First-principles data

We ran r2SCAN + SOC on mobile holes (h⁺) in ordered Cd0.125Zn0.875Se (#216) and found that its Seebeck coefficient at 300 K and a carrier concentration of 1e+18 cm⁻³ is 510 uV/K, its Seebeck coefficient at 300 K and a carrier concentration of 1e+19 cm⁻³ is 314 uV/K, its Seebeck coefficient at 300 K and a carrier concentration of 1e+20 cm⁻³ is 139 uV/K and its Seebeck coefficient at 300 K and a carrier concentration of 1e+21 cm⁻³ is 48 uV/K.
When CB electrons in β-GaSe is calculated with r2SCAN + SOC, the Seebeck coefficient at 300 K and a carrier concentration of 1e+18 cm⁻³ is -484 uV/K, the Seebeck coefficient at 300 K and a carrier concentration of 1e+19 cm⁻³ is -294 uV/K, the Seebeck coefficient at 300 K and a carrier concentration of 1e+20 cm⁻³ is -144 uV/K and the Seebeck coefficient at 300 K and a carrier concentration of 1e+21 cm⁻³ is -49 uV/K.
We ran r2SCAN + SOC on holes in BaCuAs (P-6m2) (remark: The undoped crystal's own electrons and holes change the coefficient by 10 μV/K or more up to 10¹⁸ per cm³ at 300 K, up to 10¹⁹ at 600 K and up to 10²⁰ at 900 K, and the second set's often at heavier doping and lower temperature too. Those values hang on the gap, and on giving electrons and holes the same relaxation time. r2SCAN usually makes a gap too narrow. HSE06 gives these bands a gap of 0.55 eV) and found that its Seebeck coefficient at 300 K and a carrier concentration of 1e+18 cm⁻³ is 201 uV/K, its Seebeck coefficient at 300 K and a carrier concentration of 1e+19 cm⁻³ is 194 uV/K and its Seebeck coefficient at 300 K and a carrier concentration of 1e+20 cm⁻³ is 78 uV/K.
We ran HSE06 + SOC on CB electrons in rock-salt InN (#225) and found that its Seebeck coefficient at 300 K and a carrier concentration of 1e+18 cm⁻³ is -210 uV/K and its Seebeck coefficient at 300 K and a carrier concentration of 1e+19 cm⁻³ is -68 uV/K.
When mobile holes (h⁺) in Cu4CdZnSn2S8 (#111) is calculated with r2SCAN + SOC (remark: The undoped crystal's own electrons and holes change the coefficient by 10 μV/K or more up to 10¹⁹ per cm³ at 600 K and up to 10²⁰ at 900 K, and the second set's often at heavier doping and lower temperature too. Those values, of which some even have their sign reversed, hang on the gap, and on giving electrons and holes the same relaxation time. r2SCAN usually makes a gap too narrow. HSE06 gives these bands a gap of 1.13 eV), the Seebeck coefficient at 300 K and a carrier concentration of 1e+18 cm⁻³ is 576 uV/K, the Seebeck coefficient at 300 K and a carrier concentration of 1e+19 cm⁻³ is 385 uV/K, the Seebeck coefficient at 300 K and a carrier concentration of 1e+20 cm⁻³ is 208 uV/K and the Seebeck coefficient at 300 K and a carrier concentration of 1e+21 cm⁻³ is 68 uV/K.
When holes in HgP2 (P63/mmc) is calculated with r2SCAN + SOC (remark: The undoped crystal's own electrons and holes change the coefficient by 10 μV/K or more up to 10¹⁹ per cm³ at 600 K and up to 10²⁰ at 900 K, and the second set's often at heavier doping and lower temperature too. Those values, of which some even have their sign reversed, hang on the gap, and on giving electrons and holes the same relaxation time. r2SCAN usually makes a gap too narrow. HSE06 gives these bands a gap of 0.27 eV), the Seebeck coefficient at 300 K and a carrier concentration of 1e+18 cm⁻³ is 358 uV/K, the Seebeck coefficient at 300 K and a carrier concentration of 1e+19 cm⁻³ is 177 uV/K, the Seebeck coefficient at 300 K and a carrier concentration of 1e+20 cm⁻³ is 76 uV/K and the Seebeck coefficient at 300 K and a carrier concentration of 1e+21 cm⁻³ is 96 uV/K.
When CB electrons in InGaTe3 (#9) is calculated with r2SCAN + SOC (remark: The undoped crystal's own electrons and holes change the coefficient by 10 μV/K or more up to 10¹⁸ per cm³ at 900 K, and the second set's often at heavier doping and lower temperature too. Those values hang on the gap, and on giving electrons and holes the same relaxation time. r2SCAN usually makes a gap too narrow. HSE06 gives these bands a gap of 1.18 eV), the Seebeck coefficient at 300 K and a carrier concentration of 1e+18 cm⁻³ is -477 uV/K, the Seebeck coefficient at 300 K and a carrier concentration of 1e+19 cm⁻³ is -285 uV/K, the Seebeck coefficient at 300 K and a carrier concentration of 1e+20 cm⁻³ is -125 uV/K and the Seebeck coefficient at 300 K and a carrier concentration of 1e+21 cm⁻³ is -44 uV/K.
When holes in CuInGeSe4 (I-4) is calculated with HSE06 + SOC, the Seebeck coefficient at 300 K and a carrier concentration of 1e+18 cm⁻³ is 445 uV/K, the Seebeck coefficient at 300 K and a carrier concentration of 1e+19 cm⁻³ is 265 uV/K, the Seebeck coefficient at 300 K and a carrier concentration of 1e+20 cm⁻³ is 147 uV/K and the Seebeck coefficient at 300 K and a carrier concentration of 1e+21 cm⁻³ is 71 uV/K.
When CB electrons in Ba2CdAs2 (#36) is calculated with HSE06 + SOC, the Seebeck coefficient at 300 K and a carrier concentration of 1e+18 cm⁻³ is -270 uV/K, the Seebeck coefficient at 300 K and a carrier concentration of 1e+19 cm⁻³ is -106 uV/K and the Seebeck coefficient at 300 K and a carrier concentration of 1e+20 cm⁻³ is -36 uV/K.
We ran HSE06 + SOC on mobile holes (h⁺) in yavapaiite-type BaHf(PO4)2 and found that its Seebeck coefficient at 300 K and a carrier concentration of 1e+18 cm⁻³ is 724 uV/K, its Seebeck coefficient at 300 K and a carrier concentration of 1e+19 cm⁻³ is 526 uV/K, its Seebeck coefficient at 300 K and a carrier concentration of 1e+20 cm⁻³ is 328 uV/K and its Seebeck coefficient at 300 K and a carrier concentration of 1e+21 cm⁻³ is 134 uV/K.
When holes in orthorhombic KCdF3 (Pnma) is calculated with r2SCAN + SOC, the Seebeck coefficient at 300 K and a carrier concentration of 1e+18 cm⁻³ is 717 uV/K, the Seebeck coefficient at 300 K and a carrier concentration of 1e+19 cm⁻³ is 518 uV/K, the Seebeck coefficient at 300 K and a carrier concentration of 1e+20 cm⁻³ is 320 uV/K and the Seebeck coefficient at 300 K and a carrier concentration of 1e+21 cm⁻³ is 126 uV/K.
We ran r2SCAN + SOC on holes in Sn2SiS4 (P21/c) and found that its Seebeck coefficient at 300 K and a carrier concentration of 1e+18 cm⁻³ is 600 uV/K, its Seebeck coefficient at 300 K and a carrier concentration of 1e+19 cm⁻³ is 404 uV/K, its Seebeck coefficient at 300 K and a carrier concentration of 1e+20 cm⁻³ is 222 uV/K and its Seebeck coefficient at 300 K and a carrier concentration of 1e+21 cm⁻³ is 83 uV/K.
We ran HSE06 + SOC on mobile holes (h⁺) in SrGa2Se2S2 (#66) and found that its Seebeck coefficient at 300 K and a carrier concentration of 1e+18 cm⁻³ is 561 uV/K, its Seebeck coefficient at 300 K and a carrier concentration of 1e+19 cm⁻³ is 363 uV/K, its Seebeck coefficient at 300 K and a carrier concentration of 1e+20 cm⁻³ is 175 uV/K and its Seebeck coefficient at 300 K and a carrier concentration of 1e+21 cm⁻³ is 46 uV/K.
We ran r2SCAN + SOC on CB electrons in antifluorite K2PtCl6 and found that its Seebeck coefficient at 300 K and a carrier concentration of 1e+18 cm⁻³ is -535 uV/K, its Seebeck coefficient at 300 K and a carrier concentration of 1e+19 cm⁻³ is -338 uV/K, its Seebeck coefficient at 300 K and a carrier concentration of 1e+20 cm⁻³ is -156 uV/K and its Seebeck coefficient at 300 K and a carrier concentration of 1e+21 cm⁻³ is -42 uV/K.
When CB electrons in ordered BaTe0.75Se0.25 (#65) is calculated with HSE06 + SOC, the Seebeck coefficient at 300 K and a carrier concentration of 1e+18 cm⁻³ is -487 uV/K, the Seebeck coefficient at 300 K and a carrier concentration of 1e+19 cm⁻³ is -291 uV/K, the Seebeck coefficient at 300 K and a carrier concentration of 1e+20 cm⁻³ is -119 uV/K and the Seebeck coefficient at 300 K and a carrier concentration of 1e+21 cm⁻³ is -31 uV/K.
We ran HSE06 + SOC on CB electrons in Ba4ZrO6 (#167) (remark: The electrons are so heavy that they may hop rather than move in bands, which the calculation assumes) and found that its Seebeck coefficient at 300 K and a carrier concentration of 1e+18 cm⁻³ is -755 uV/K, its Seebeck coefficient at 300 K and a carrier concentration of 1e+19 cm⁻³ is -557 uV/K, its Seebeck coefficient at 300 K and a carrier concentration of 1e+20 cm⁻³ is -358 uV/K and its Seebeck coefficient at 300 K and a carrier concentration of 1e+21 cm⁻³ is -152 uV/K.